Compound  Case  Functional  Remark  Result
a-SiO2 (4.1 OH/nm²)  C atom (in a molecule with no bond to the surface; bonded to 2 H and 2 C; C-C 1.48 to 1.52 Å) of intact adsorbed butanal, coverage 0.69 per nm²  HSE06 ΔSCF on r²SCAN+rVV10 geometries  its lab check passed, but had no case like this; one small patch, and a learned potential made the glass; the surface is metastable, as it has a lower form; at best metastable, as a reacted form is lower  C 1s XPS binding energy referred to the vacuum level of the surface before adsorption and calibrated to a single measured peak 290.91 eV
Mo(110), with half a layer of O in threefold hollows (2×1)  C atom (bonded to 4 C) of intact adsorbed tBuCOOH, coverage 0.89 per nm²  PBEsol ΔSCF on r²SCAN+rVV10 geometries  its lab check passed, but had no case like this; the hole is probably overscreened in this small cell  EB(C 1s) (EF = 0, calibrated to one experimental line) 285.90 eV
pristine ruthenium (0001) substrate  C atom (in C10H9Ru; bonded to H, 2 C and Ru; one of 7 alike) of reacted RuCp2 (split into C10H9Ru (on Ru) and H (on Ru)), coverage 0.99 per nm²  r²SCAN ΔSCF on r²SCAN+rVV10 geometries  its lab check passed, but had no case like this; other products may be lower  EB(C 1s) (EF = 0, calibrated to one experimental line) 284.31 eV
fluorinated monoclinic HfO2(-111) with a surface F density of 18.3 × 10¹⁴ cm⁻²  C atom (bonded to 2 C and N) of intact adsorbed aniline, coverage 0.76 per nm²  HSE06 ΔSCF on r²SCAN+rVV10 geometries  its lab check passed, but had no case like this; the surface is metastable, as it has a lower form; a bond of the surface opens  C 1s XPS binding energy referred to the vacuum level of the surface before adsorption and calibrated to a single measured peak 292.25 eV